Calculated properties

At the r²SCAN level, trigonal Pd$_3$NiO$_8$ (P$\bar{3}$m1) shows an enthalpy of formation of -0.53 eV atom⁻¹.
At the r2SCANh level, hexagonal W$_3$BeO$_7$ (P6$_3$) shows a static ε$_r$ of 13.0.
According to r²SCAN, tetragonal SnHg$_2$P$_2$Se (I$\bar{4}$m2) has an enthalpy of formation of -0.08 eV atom⁻¹.
According to HSE, BiRhSe (Pbca) has a theoretical lowest direct bandgap of 0.80 eV.
According to r²SCAN, a (111)-oriented cubic Sn$_2$Ni surface (Fm$\bar{3}$m) (spin-restricted) has a surface energy per unit area of 0.65 J/m².
According to r2SCAN+rVV10, zinc-blende Ge$_{0.5}$Si$_{0.5}$ (F$\bar{4}$3m) has an enthalpy of formation of 0.01 eV atom⁻¹.
According to GGA-PBEsol, cubic Ir$_6$La$_4$O$_{19}$ (I23) has a G of 46 GPa and a tensile modulus of 121 GPa.
According to r²SCAN, a (001)-oriented monoclinic W$_2$TaGeSi$_5$ surface (C2) has a surface energy per unit area of 1.98 J/m².
According to r2SCAN+rVV10, monoclinic GaInCs$_2$Te$_4$ (Cc) has an enthalpy of formation of -0.91 eV atom⁻¹.
At the strained cells' levels (r2SCAN, without spin-orbit coupling) level, inverse perovskite Ba$_3$SiO (temperature: 600, bands: hse06, carriers: electrons, doping: 19) shows a CBM deformation potential E$_{def}$ of 2.4 eV.
At the HSE level, rhombohedral Sr$_2$InO$_4$H$_3$ (R3m) shows a theoretical lowest direct bandgap of 2.47 eV.
According to r2SCAN+rVV10, orthorhombic PbSe$_4$ (P2$_1$2$_1$2$_1$) has a bulk modulus B of 18 GPa.
According to r²SCAN, trigonal AlCdSiAs$_3$ (P3$_1$) has a V/N of 23.6 Å^3/atom.
According to r²SCAN, orthorhombic IrRhV$_2$ (Amm2) has a V/N of 13.5 Å^3/atom.
According to GGA-PBEsol, a (01$\bar{1}$1)-oriented trigonal IrCuTe$_2$ surface (P$\bar{3}$m1) has an E$_{vac}$ − E$_F$ of 4.62 eV.
At the r²SCAN level, rhombohedral Nb$_2$Ti$_3$C$_3$N$_2$ (R$\bar{3}$m) shows a V/N of 10.3 Å^3/atom.
At the ensemble Monte Carlo (on r2SCAN's valleys corrected by HSE06) level, tetragonal GaAgGeSe$_4$ (I$\bar{4}$) (bands: hse06, direction: fastest, kelvin: 300, field: 100, length: 50) shows a transient electron drift velocity averaged over the initial 50 nm at 100 kV/cm of 1.68 10⁷ cm/s and a μ$_e$ along the field (Monte Carlo) of 830 cm²/Vs.
At the r²SCAN level, Ba3TeO6 (P-1) shows a density ρ of 6.31 g/cm^3, a ΔE vs. competing phases of 8 meV atom⁻¹ and a cohesive energy of 5.03 eV atom⁻¹.
According to r²SCAN, ullmannite-type IrBiS has a density ρ of 12.15 g/cm^3, a ΔE vs. competing phases of -29 meV atom⁻¹ and a cohesive energy of 4.44 eV atom⁻¹. Experimentally, it has a density of 12.41 g/cm³ (pyrite type, 298 K, ordered, X-ray density).
According to r²SCAN, orthorhombic CrNdGeO$_5$ (Pbam) has a density ρ of 6.25 g/cm^3 and a ΔE vs. competing phases of -26 meV atom⁻¹.
At the r2SCAN+rVV10 level, monoclinic AuK$_2$AsS$_4$ (P2$_1$/m) shows a bulk modulus B of 21 GPa.
According to AMSET without the carriers' screening of phonons (r2SCAN's bands fitted to HSE06's, with spin-orbit coupling), orthorhombic ThBaTe$_3$ (Pnma) (temperature: 900, bands: hse06, carriers: holes, doping: 19) has a p-type Seebeck coefficient S (10¹⁹ cm⁻³, 900 K, AMSET) of 429 μV K⁻¹, a p-type PF_max (AMSET, 900 K) of 2.2 μW/(cm K²), a maximum p-type power factor along the best axis at 900 K from AMSET of 3.7 μW/(cm K²), a p-type power factor anisotropy at 900 K (AMSET, best-axis peak over worst-axis value at the same doping) of 9.6 and a figure of merit zT at 900 K and optimal hole doping, using an assumed value of κ$_l$ of 0.18.
At the r2SCAN+rVV10 level, tetragonal Be$_4$CdTe$_5$ (P$\bar{4}$m2) shows a theoretical energy band gap of 1.92 eV.
According to HSE, tetragonal Al$_2$SeO$_6$ (P4$_2$/mnm) has a theoretical energy band gap of 3.49 eV.
At the r²SCAN level, a (201)-oriented tetragonal Ga$_6$Er surface (P4/nbm) shows a surface energy per unit area of 0.78 J/m².
According to r²SCAN, tetragonal Bi$_2$KRbO$_6$ (P4/mmm) has a current spin polarization (I$_{maj}$ − I$_{min}$)/(I$_{maj}$ + I$_{min}$) of 0.00 %, a minimum plasma energy ħω_p over all directions of 2.49 eV, a maximum plasma frequency over all directions of 2.50 eV, a ρλ of 33.9 10⁻¹⁶ Ω m², a resistivity–mean free path product along the most favorable axis of 33.4 10⁻¹⁶ Ω m² and a resistivity scaling figure of merit ρ$_0$ × λ (worst axis) of 34.8 10⁻¹⁶ Ω m².
At the r²SCAN level, hexagonal MoScC$_2$ (P6$_3$/mmc) shows an enthalpy of formation of -0.45 eV atom⁻¹.
According to HSE, tetragonal Ba$_3$BO$_4$F (I4/mcm) has a theoretical energy band gap of 4.92 eV.
According to phonons alone in PBEsol, at 300 K, tetragonal Ga$_2$Ca$_2$NaN$_2$F (I4/mmm) has a 300 K mean free path of conduction electrons of 20.1 nm.
According to r²SCAN, monoclinic Ce$_4$SrBa$_2$RaAs$_8$ (C2/m) has a bulk modulus B of 56 GPa.
According to r²SCAN, the (01-11) surface of ZnTiN2 (P3m1) (remark: may be polar) has a surface energy per unit area of 1.52 J/m².
According to r²SCAN, trigonal Ta$_3$Ti$_2$Ca$_4$N$_9$ (P$\bar{3}$m1) has a V/N of 11.6 Å^3/atom.